First-principles data

Compound & Space group & Theory & Heat of formation [eV atom⁻¹] \\
\hline
CaCdSe2 & R-3m & RPA@r²SCAN & -1.44 \\